Computed values

monoclinic ordered W0.5Mo0.5Si2 in C2/m by GGA-PBE -> shortest interatomic distance 2.605 angstrom
monoclinic Cd2ZnMg2O5 in Cm by DFT-LDA (remark: doubtful) -> m_h* (harmonic average over directions) 0.531 m₀
cubic AuPt3 (111) surface in Pm-3m, 6.9 Å thick by MACE-MPA-0 (machine-learned potential) -> γ_surf 1.26 J m-2
Bi3SbTe6, neutral Sb_{Bi} center (site 1 of 3) in a sheet, cell size N_atoms = 20 by DFT-LDA -> EA 4.82 eV